* diamond cubic Si (space group Fd-3m), Bi_Si-Va_Si associate, charge state -1, S = 1, approximately C_3v symmetry: DD-PBE0 on HSE06 geometries net unpaired spin on all bismuth atoms combined 0.02 electrons, net unpaired spin on all silicon atoms combined 1.98 electrons